Computed values

[B3LYP-D4/C-PCM] second intermediate in the aqueous cleavage of the Ge-N bond of GeF3-NH2 (a cluster model of the oxidised surface of a nitride of Ge) by HCl, 3 further explicit waters, etchant at 1 mol/L, its parts already together, associative path; at this point: adduct: d(Ge–N) for the bond to the leaving group = 1.934 Å, new Ge–Cl bond length = 2.168 Å, angle subtended at the central atom by the added group and the leaving group = 121 deg